First-principles data

| Formula | Case | Method | Remark | Result |
|---|---|---|---|---|
| native oxide of molybdenum, modeled as amorphous MoO$_{3}$ with 4.1 OH per nm² | reaction O-H* + HfCp2Me2 → O-Hf(C5H5)Me2* + CpH (HfCp2Me2 = bis(cyclopentadienyl)dimethylhafnium), 1.46 nm² supercell | rev-vdW-DF2//r²SCAN+rVV10 | r2SCAN+rVV10 missed its lab check on barriers; from a constrained structure, not a true saddle; one patch of a glass that a learned potential made | reaction barrier from the adsorbed state 0.92 eV; energy of the transition state with respect to the separated reactants 0.14 eV |
| F/Si(100)-(2×1) with F-Si-Si-F dimers | etch step (*Ge)2(*SiF)SiF + HF(g) → (*Ge)(*SiF)SiF2 + *GeH (HF breaking the Si-Ge back bond; Ge in place of two of the site's Si neighbours), 1.18 nm² surface cell | RPBE//r²SCAN+rVV10 | r2SCAN+rVV10 missed its lab check on barriers | activation energy E$_{a}$ with respect to the adsorbed reactant state 1.44 eV; energy of the transition state with respect to the infinitely separated reactants 1.44 eV; reverse barrier height 1.60 eV |